Computed values

- RbMoBr6 [R-3m]: DFT (r2SCAN) formation energy -1.10 eV atom⁻¹
- SrO2 [Pnma], (010) in-plane biaxial strain of +1.5%, no out-of-plane cell relaxation: HLE17 (remark: doubtful: the k-points may have missed a band edge, or a crossing of bands) electron band mass 1.39 m_0